Computed values

Formula & Case & Theory & Remark & Result \\
\hline
amorphous InGaZnO4 of low density (5.24 g/cm³) & O atom (bonded to 1 In and 2 Ga; 2.59 Å from the defect) at interstitial H (charge -1; as H on metal; nearest metals In at 1.7 Å, Ga at 2.7 Å, Zn at 3.0 Å, Zn at 3.3 Å and Ga at 3.5 Å) & r²SCAN & such values missed their lab check; a learned potential made the glass; usually not the lowest form at this charge & quadrupole coupling C_Q of ¹⁷O 6.13 MHz; field-gradient asymmetry η 0.34 \\
methylated amorphous SiO$_2$ with 2.8 × 10¹⁴ Si-CH$_3$/cm² and 1.4 × 10¹⁴ OH/cm² (SiOCH model) & reaction O-H* + HfCpCl3 → O-HfCl3* + CpH (HfCpCl3 = trichloro(cyclopentadienyl)hafnium), 1.45 nm² slab cell, gas phase at 10 Pa & transition-state theory on ωB97M-V//r²SCAN+rVV10 & r2SCAN+rVV10 missed its lab check on sticking probabilities; one patch of a glass that a learned potential made; the slab may have a lower form; with estimated vibrations & log10 of the rate constant of the reaction from the adsorbed state in s⁻¹ (250 °C) 0.2 \\